HSE06+D3(BJ)//r²SCAN+rVV10 run on Rh_4 on hydroxylated monoclinic HfO2(-111), terminal OH density 2.3 nm⁻², bridging OH density 2.3 nm⁻², lowest form found, unreacted with the surface (remark: the same calculation in r2SCAN+rVV10 missed its lab check; rests on an intact structure that is metastable against reacting with the surface; the flat form isn't level) finished: cluster binding energy per atom with respect to atoms in vacuum (> 0 if bound) = 2.96 eV, E_frag (2 + 2 atoms, fragments adsorbed) = 1.36 eV
r²SCAN ΔSCF on r²SCAN+rVV10 geometries run on Si0.5Ge0.5(100)-(2×1), with one Cl on each dimer atom, N atom (in C8H24HfN4; bonded to 2 C and Hf, and to Si of the surface) of reacted Hf(NMe2)4 (turned into C8H24ClHfN4 (with Cl from the slab, on Si)), coverage 0.82 per nm² (remark: not checked against measurements; one random arrangement of the alloy; other products may be lower) finished: N 1s binding energy shift relative to N bonded to 2 C and one Hf in gas-phase TDMAH = 1.49 eV, initial-state N 1s binding energy shift (vs. N bound to 2 C and Hf in gaseous TDMAH) = 3.18 eV, electronic relaxation contribution to the nitrogen 1s core-electron binding energy shift relative to N bound to 2 C and Hf in gas-phase Hf[N(CH3)2]4 = -1.69 eV
ωB97M-V/SMD//B3LYP-D4 run on the third transition state in the aqueous cleavage of the Sn-O bond of SnF3-OSi(OH)3 (a cluster model of a silicate of Sn) by HF, 3 further explicit waters, etchant at 1 mol/L, a path on which the metal first binds the new group; at this point: Sn-O breaks finished: Wiberg bond order (WBO) of the tin–oxygen bond to the leaving group = 0.10, net atomic charge of the tin centre from intrinsic atomic orbitals = 2.12 e, IAO charge q(O) of the leaving atom = -0.88 e
transition-state theory on rev-vdW-DF2//r²SCAN+rVV10 run on otherwise H-terminated Ge(001)-(2×1), reaction AsH2C(CH3)3(g) → AsHC(CH3)3* + H* (dissociative adsorption; AsHC(CH3)3 goes to the Ge atom and H to the Sn atom) at the two atoms of one dimer (bare Ge and bare Sn), 2.56 nm² cell (remark: r2SCAN+rVV10 missed its lab check on barriers) finished: log10(k/s⁻¹) from the adsorbed state at 300 °C = 6.1, log10(k/s⁻¹) from the adsorbed state at 400 °C = 7.1, log10(k/s⁻¹) from the adsorbed state at 500 °C = 7.8
DD-PBE0 on HSE06 geometries run on 4H-silicon carbide, titanium atom occupying a silicon lattice site neighboring an oxygen interstitial, 4H polytype, charge -1, spin 1/2, on the quasi-cubic site of Si, about Cs symmetry, nucleus: O with 1 C at 1.40 Å, 1 Si at 1.62 Å and 1 Ti at 1.95 Å, part of the defect, 1.95 Å from the atom with the most spin (remark: this charge is never the stable one; sensitive to the k-mesh) finished: isotropic hyperfine interaction with the oxygen-17 nucleus = -20.6 MHz, anisotropic ¹⁷O hyperfine coupling constant b (A∥ = a + 2b) = -0.74 MHz, eQV_zz/h at the ¹⁷O nucleus = -7.06 MHz, atomic spin population (Voronoi partitioning) = 0.007 electrons
PBEsol run on Si2N2O [Cmc21], interstitial W, in the lowest form on its migration path (remark: not checked against measurements) finished: relaxation volume at charge +2, Fermi level at the top of the valence band = -4.9 Å3, ΔV_rel (q = +2, E_F = E_C) = 15.9 Å3
optB88-vdW on rev-vdW-DF2 geometries run on (110) face of bare niobium, ordered monolayer of the carboxylic acid C19H38O2 (R-COOH → RCOO* + ½ H2, R = octadecyl), 5.21 molecules per nm², 2 per cell (remark: this kind of calculation missed its lab check; such changes were mostly too negative; noisy by about 0.05 eV; a carboxylate has bent over, and binds through its carbon too) finished: ΔΦ = -1.07 eV
r²SCAN molecular dynamics run on reconstructed F-terminated amorphous SiO2, one impact of a neutral 50 eV Ar atom, incident at 30° from the normal, on a line that passes 1.22 Å from F at the top and 0.88 Å from O 3.1 Å below the top, slab at 0 K, depths below the host's highest atom, negative above it (remark: one trajectory, not a mean; a learned potential made the glass) finished: kinetic energy (KE) of the bombarding particle after 27.7 fs = 39.74 eV, kinetic energy (KE) of the bombarding particle after 32.4 fs = 39.84 eV, kinetic energy (KE) of the bombarding particle after 49.6 fs = 19.79 eV, kinetic energy (KE) of the bombarding particle after 53.8 fs = 16.89 eV, kinetic energy (KE) of the bombarding particle after 90.7 fs = 12.66 eV, kinetic energy (KE) of the bombarding particle after 127.4 fs = 4.67 eV
r²SCAN run on tungsten disilicide [I4/mmm], (111)-oriented surface, C11b structure, 16.3 Å slab, relaxed in the 1×1 cell, cut between atomic planes 0.37 Å apart, with Si outermost on both sides, for the W atom 1.80 Å below the outermost atom finished: outward displacement from the ideal bulk position = -0.15 angstrom, displacement parallel to the surface from the ideal bulk site = 0.05 angstrom, q_Bader = 0.08 e, shortest tungsten-silicon distance = 2.482 angstrom
r²SCAN run on Ir [Fm-3m], cleavage on the (110) plane, cut between atomic planes 1.36 Å apart (remark: r2SCAN probably overstates the clean faces' magnetism) finished: tensile stress across the cleavage plane when rigidly opened by 1.05 Å = 33.8 GPa, tensile stress across the cleavage plane when rigidly opened by 1.4 Å = 25.8 GPa, tensile stress across the cleavage plane when rigidly opened by 1.9 Å = 15.3 GPa, tensile stress across the cleavage plane when rigidly opened by 2.6 Å = 6.30 GPa, tensile stress across the cleavage plane when rigidly opened by 3.6 Å = 1.44 GPa
G0W0@ωB97X-D3(BJ)//ωB97X-D3(BJ) run on gaseous WSF, name: fluorosulfidotungsten (remark: not checked against measurements) finished: binding energy of the occupied level numbered 7 from the HOMO, degenerate sets counted once = 11.4 eV, binding energy of the occupied level numbered 8 from the HOMO, degenerate sets counted once = 15.3 eV, binding energy of the occupied level numbered 9 from the HOMO, degenerate sets counted once = 16.2 eV, binding energy of the occupied level numbered 10 from the HOMO, degenerate sets counted once = 20.8 eV, binding energy of the occupied level numbered 11 from the HOMO, degenerate sets counted once = 36.0 eV
rev-vdW-DF2 run on H diffusion into the Co/Si-terminated CoSi2(110) surface, the most weakly bound atom of an adsorbed layer of 9.9 H atoms/nm² (8 per cell), with the others left on the surface, from its most stable site on the surface to that up to 2.15 Å deep (remark: not checked against measurements; metastable, as a structure with another adatom moved lies lower; the saddle leads to a state with another adatom moved) finished: overall activation energy (no ZPE) = 1.27 eV